{"compound": "regular As-As bond with added H near the interface of Al2O3 on As-terminated In0.5Ga0.5As(001)", "system": "1.2 Å into the In0.5Ga0.5As from interface 1, the upper As-terminated (001) face of In0.5Ga0.5As against Al2O3", "method": "HSE", "remark": "one site in one model", "net spin moment, q = +1 [μ_B]": 0.00, "shortest bond length of the H atom, to As, charge state +1 [Å]": 1.513, "partial charge of the hydrogen atom from intrinsic atomic orbitals, charge state +1 [e]": 0.00}
{"compound": "nickel ad-atom on a single freestanding sheet of 2H-phase MoS2", "method": "dielectric-dependent range-separated hybrid r2SCAN", "q at E_F = E_VBM + E_g/2 [e]": 0.00, "most positive stable charge state [e]": 1, "q_min (stable charge states) [e]": 0.00}
{"compound": "free-standing (0001) film of 4 cation layers cut from layered hexagonal (P63/mmc) ZnO", "system": "indexed on a 3.4 × 3.4 × 4.4 Å cell, bare", "method": "r2SCAN+rVV10", "remark": "the same calculation in HSE06 missed its lab check; the k-mesh can miss a band edge", "ionisation energy I from bulk E_v (mean of top and bottom faces) [eV]": 5.71}
{"compound": "Mg-doped tetragonal (P42/nmc) Hf0.5Zr0.5O2 with Mg on 3.12% of cation sites and compensating vacancies on 1.56% of O sites", "system": "stress-free, one quasi-random Zr16Hf15MgO63 cell", "method": "r2SCAN+rVV10", "effective coordination number of magnesium": 4.8, "mean interatomic distance from Mg to its bonded neighbors [Å]": 2.084, "effective coordination number of hafnium": 6.6, "mean interatomic distance from Hf to its bonded neighbors [Å]": 2.136, "effective coordination number of zirconium": 6.7, "mean interatomic distance from Zr to its bonded neighbors [Å]": 2.155}
{"compound": "reaction CO* → C* + O* on Ni/Si-terminated NiSi(111) precovered with 13.0 Si per nm²", "system": "1.16 nm² cell", "method": "RPBE//rev-vdW-DF2", "remark": "the surface itself rearranges; the reactant is unbound in this method, so this means little", "E_a from the adsorbed reactant [eV]": 0.93}
{"compound": "tetragonal ScCu2", "space_group": "I4/mmm", "system": "(100) top surface, current in that plane and perpendicular to [010], single crystal with fully diffuse surfaces", "method": "r2SCAN + a Boltzmann size-effect model", "remark": "not checked against measurements; its bulk resistivity comes from a calculation that missed its lab check", "295 K resistivity of a square nanowire, 5 nm × 5 nm cross-section [μΩ-cm]": 45.5, "295 K resistivity of a square nanowire, 10 nm × 10 nm cross-section [μΩ-cm]": 30.3, "295 K resistivity of a square nanowire, 20 nm × 20 nm cross-section [μΩ-cm]": 22.2}
{"compound": "Cl substituting for Si at the coincidence interface of B20 CoSi(001) with Ta-terminated WC-type TaN(0001)", "system": "substituting for Si 0.4 Å from the interface plane, one solute atom per 1.54 nm², matched at 8:21 surface cells, rotated by 0°, TaN strained by -0.5% and -1.5%", "method": "r²SCAN", "remark": "not checked against measurements; an idealized interface, with no sites tried inside the TaN; the host has moments that may be an artifact; the interface was relaxed in a higher electronic state; the solute relaxes over 1 Å off that site", "segregation energy from substitutional solution in the CoSi bulk (negative when the solute is bound) [eV]": -1.85}
{"compound": "H_i near the Al2O3/GaN(0001) interface", "system": "4.6 Å into the amorphous Al2O3 from interface 2, the N face, (000-1), of GaN against Al2O3, bonded to 1 O at charge +1, bonded to 1 Al at charge -1, Fermi level at the VBM of GaN, against H2 molecules", "method": "HISS", "remark": "one site in one model; not checked against measurements", "E_form(q = 0) [eV]": 2.50, "E_form(q = -1) [eV]": 4.04}
{"compound": "OH-terminated amorphous Al2O3 (7.2 OH nm⁻²)", "system": "reaction OH* + OctPO3H2 → C8H18O3P* + H2O (OctPO3H2 = octylphosphonic acid), 2.22 nm² cell", "method": "r2SCAN+rVV10", "remark": "not checked against measurements; one patch of a glass that a learned potential made; other bonds change too; the path is probably at a poor site; the slab has a lower form", "adsorbed-product state energy with respect to the isolated reactants [eV]": -1.76, "E(separated products) − E(separated reactants) [eV]": -1.19, "reaction energy for desorption of the gaseous product [eV]": 0.57}
{"compound": "reaction MoI4(g) + 1/2 Si2H6(g) → Mo(s) + SiI4(g) + 3/2 H2(g)", "method": "CCSD(T) with measured sublimation enthalpies", "ΔH(298 K) of reaction [eV]": -2.57}
{"compound": "pristine (001) facet of anatase TiO2", "system": "etch step F2(g) → F (on 1 O and 2 Ti) + F (on 1 Ti) (F2 breaking its F-F bond), 1.28 nm² cell", "method": "r2SCAN+rVV10", "remark": "not checked against measurements", "E(product) − E(separated reactants) [eV]": -3.67}
{"compound": "polar o-phase HfO2 with Si on 6.25% of cation sites, the dopants occupying neighbouring cation planes one after another, perpendicular to the Pca2_1 c axis", "system": "stress-free, Hf30Si2O64 cell, uniform polarization reversal with oxygen crossing the cation planes, through Pbcm", "method": "r2SCAN+rVV10", "transition-state volume per cation [Å³]": 32.06, "computed band gap E_g (at the transition state) [eV]": 4.7}
{"compound": "electron-impact ion-pair formation from gas-phase TiCl4(NH3) producing TiCl4⁻ and NH3⁺", "method": "B2GP-PLYP-D3(BJ)//ωB97X-D3(BJ)", "remark": "not checked against measurements", "0 K thermochemical threshold energy [eV]": 8.06}
{"compound": "gaseous Al(EtCp)⁺", "system": "doublet, cation of: (ethylcyclopentadienyl)aluminium", "method": "ωB97X-D3(BJ)", "zero-point energy correction [eV]": 3.872}
{"compound": "the aqueous equilibrium [NbO(OH)3(H2O)2] + C6H8O7 ⇌ [Nb(C6H6O7)(OH)3] + 3 H2O", "system": "ligand, in any protonation state: citrate", "method": "PBE0-D3(BJ)/SMD//B3LYP-D4 with 12 explicit outer waters", "remark": "not checked against measurements, and ωB97M-V/SMD's mean absolute error on binding constants is 1.8 log units", "log_10 K (25 °C)": 7.7}
{"compound": "gas-phase dissociation ZnMeI → ZnI + CH3", "method": "r2SCAN-D4//ωB97X-D3(BJ)", "remark": "not checked against measurements", "ΔE_diss(0 K) [eV]": 2.86}
{"compound": "gas-phase dissociative electron attachment e⁻ + TaO(OMe)3 → TaO(OMe)2 + OCH3⁻", "method": "B2GP-PLYP-D3(BJ)//ωB97X-D3(BJ)", "remark": "not checked against measurements", "0 K thermochemical threshold energy [eV]": 3.55}
{"compound": "gaseous MoCp2Cl2", "system": "10 Pa in 100 Pa of N2", "method": "unimolecular rate theory on CCSD(T)//PBE0-D3(BJ)", "remark": "the same calculation in ωB97M-V missed its lab check on main-group rates; the fastest channel needs a change of spin, so may be far slower", "log10 of the upper limit to the total single-step unimolecular decomposition rate in s⁻¹ at 100 °C": -17.7, "log10 of the upper limit to the total single-step unimolecular decomposition rate in s⁻¹ at 200 °C": -9.3, "log10 of the upper limit to the total single-step unimolecular decomposition rate in s⁻¹ at 300 °C": -3.8, "log10 of the upper limit to the total single-step unimolecular decomposition rate in s⁻¹ at 400 °C": 0.0, "T(k_tot,upper = 0.01 s⁻¹) for one-step unimolecular decomposition [°C]": 345}
{"compound": "amorphous InGaZnO4 (a-InGaZnO4)", "system": "In atom (neighbours O at 2.09, 2.11, 2.12, 2.13 and 2.15 Å; nearest metal Ga at 2.93 Å; 2.5 Å from the defect) at an O vacancy (charge +1; the missing O was bonded to 1 In, 1 Ga and 2 Zn; nearest metals Ga at 1.9 Å, Zn at 2.0 Å, In at 2.5 Å, Zn at 2.6 Å and Zn at 3.3 Å)", "method": "r²SCAN", "remark": "a learned potential made the glass; it may ionize in a larger cell; this form is never the stable one in HSE06", "s-projected atomic spin population (PAW sphere) [electrons]": 0.007, "p component of the local spin magnetization in the PAW sphere [electrons]": 0.003, "d-orbital spin population in the atom's PAW sphere [electrons]": 0.002}
{"compound": "native cobalt oxide, modelled as wurtzite CoO(0001) with 5.7 bridging OH/nm²", "system": "reaction O-H* + Hf(NMe2)4 → O-Hf(NMe2)3* + HNMe2 (Hf(NMe2)4 = tetrakis(dimethylamido)hafnium) at a full inhibitor layer of aniline (bound by aniline + OH* → C6H6N* + H2O; 3.6 per nm²), less one molecule per cell,, 1.40 nm² cell", "method": "optB88-vdW//r2SCAN+rVV10", "remark": "not checked against measurements; the reference layer relaxed to a lower form; this method nearly closes the oxide's gap", "TS energy relative to separated reactants [eV]": -0.34, "activation barrier from the adsorbed state [eV]": 0.89}
{"compound": "amorphous 2:2:1 indium-gallium-zinc oxide", "system": "O atom (bonded to 3 In and 1 Zn; 2.42 Å from the defect) at interstitial H (charge +1; as a hydroxyl; nearest metals Zn at 2.4 Å, Zn at 2.6 Å, In at 2.7 Å, In at 2.7 Å and In at 2.8 Å)", "method": "r²SCAN", "remark": "such values missed their lab check; a learned potential made the glass", "¹⁷O quadrupolar coupling constant C_Q [MHz]": 2.50, "asymmetry parameter of the nuclear quadrupole interaction": 0.37}
{"compound": "non-crystalline RuO2 skin on Ru(0001) carrying 3.8 OH groups per nm² (native oxide of ruthenium, modelled)", "system": "reaction Ru(EtCp)2 → C14H17Ru* + H* (by C-H scission, on the surface's metal atoms; Ru(EtCp)2 = bis(ethylcyclopentadienyl)ruthenium) at a full inhibitor layer of (dimethylamino)trimethylsilane (bound by SiMe3(NMe2) + H* → SiC3H9* + C2H7N; 2.5 per nm²), less one molecule per cell,, 1.57 nm² cell, gas at 10 Pa", "method": "transition-state theory on rev-vdW-DF2//r2SCAN+rVV10", "remark": "not checked against measurements; from a constrained structure, not a true saddle; its electronic state is in doubt; one patch of a glass that a learned potential made; other bonds change too; the product can fall back, so it assumes a further step that takes 1 s; with estimated vibrations", "log10 of the net rate per site in s⁻¹ at 150 °C, ignoring competing reactions": -15.6, "log10 of the net rate per site in s⁻¹ at 250 °C, ignoring competing reactions": -15.5, "log10 of the net rate per site in s⁻¹ at 350 °C, ignoring competing reactions": -15.5}
{"compound": "SrF⁻ formation by electron attachment to gas-phase SrF2 with loss of a neutral fluorine atom", "method": "CCSD(T)//ωB97X-D3(BJ)", "remark": "not checked against measurements", "0 K thermochemical threshold energy [eV]": 4.88}
{"compound": "alpha-quartz SiO2", "system": "Zn dopant on a Si site (Zn_{Si}), charge -1, spin 1/2, about C2 symmetry, nucleus: O with 2 Si at 1.61 to 1.63 Å, 2.56 Å from the atom with the most spin, mean of 2 alike", "method": "r2SCAN on HSE06 geometries", "remark": "in a test radical the isotropic part was over 25% off the all-electron value", "¹⁷O isotropic hyperfine coupling constant [MHz]": -0.27, "anisotropic part b of the ¹⁷O hyperfine interaction (A∥ = a_iso + 2b) [MHz]": -1.59}
{"compound": "a bilayer of WSSe (Se-W-S from the bottom) on WSe2 in AbA CbC stacking", "system": "sites lettered from the bottom, anions in capitals, strained to a common lattice", "method": "DFT-LDA", "remark": "not checked against measurements", "VBM energy with the top-side vacuum level set to zero [eV]": -5.933, "conduction band edge with respect to the vacuum level above the slab [eV]": -4.528}
{"compound": "H-terminated Si(110) (except at the reaction site)", "system": "reaction SiH2CH3* + H* → SiH2* + CH4(g) (elimination from an adsorbed fragment; the group's CH3 leaves with the other site's H) at two bonded surface atoms (Si-SiH2CH3 and Si-H), 1.25 nm² cell", "method": "HSE06-D3(BJ)//r2SCAN+rVV10", "remark": "not checked against measurements", "barrier height ΔE‡ [eV]": 2.81}
{"compound": "Ti at the Σ9 (111)/(-1-15)[1-10] asymmetric tilt grain boundary in fcc Cu", "system": "one solute atom per 1.00 nm²", "method": "RPBE", "remark": "only its sign in r2SCAN was checked against measurements", "change in ideal work of separation per segregant atom, Rice-Wang thermodynamic model, segregant remaining at its as-fractured site (negative if embrittling) [eV]": 0.64}
{"compound": "bare Rh(111)", "system": "Si atom (in ClSi; bonded to Cl, and to 3 Rh of the surface) of reacted SiCl2 (split into ClSi (on Rh) and Cl (on Rh)), coverage 1.01 per nm²", "method": "RPBE ΔSCF on r2SCAN+rVV10 geometries", "remark": "its lab check passed, but had no case like this; other products may be lower", "Fermi-referenced Si 2p3/2 XPS binding energy calibrated to a single measured peak [eV]": 99.63}
{"compound": "polar orthorhombic (Pca21) HfO2 with Mo on 12.5% of the cation sites and compensating vacancies on 6.25% of the cation sites", "system": "stress-free, one quasi-random Hf26Mo4O64 cell", "method": "GGA-PBEsol", "average clamped static dielectric constant": 27.5, "clamped static relative permittivity along a (long axis)": 22.8, "clamped static relative permittivity along b": 29.3, "ε_33^S (static, polar axis c)": 30.5}
{"compound": "C2/m β-Ga2O3 as a free-standing (001) film of 6 cation layers", "system": "indexed on a 12.2 × 3.0 × 5.8 Å cell, 2×1 cell, with 2 × (O replaced by 2 F) on each face per 37 Å² cell", "method": "r2SCAN+rVV10", "remark": "not checked against measurements", "surface energy (mean of both faces, relative to the crystal and free HF and H2O at 0 K) [J/m²]": -0.2, "energy relative to the bulk β (C2/m) phase and free HF and H2O at 0 K [meV per cation]": -34.9, "total-energy change per oxygen atom of the bare film replaced by 2 F, with uptake of HF and release of H2O (exothermic if negative) [eV]": -2.383, "size of the vacuum-level shift from one face to the other [eV]": 0.00, "shift in bulk-based ionization potential from the bare-slab value (averaged over both surfaces) [eV]": 0.58}
{"compound": "O⁻ + As(O)H⁺ (rearranged) ion-pair channel of gas-phase AsO2H under electron impact", "method": "PBE0-D3(BJ)//ωB97X-D3(BJ)", "remark": "not checked against measurements", "0 K thermochemical threshold energy [eV]": 10.28}
{"compound": "gaseous [Sr(OtBu)2]2", "method": "PBE0-D3(BJ)", "permanent electric dipole moment [D]": 9.24, "E(HOMO) [eV]": -5.63, "computed frontier orbital energy gap [eV]": 4.29, "zero-point vibrational correction [kJ mol⁻¹]": 1307.9, "standard entropy S° at 298 K [J/(mol K)]": 848, "harmonic wavenumber of the most intense infrared absorption [cm⁻¹]": 3114}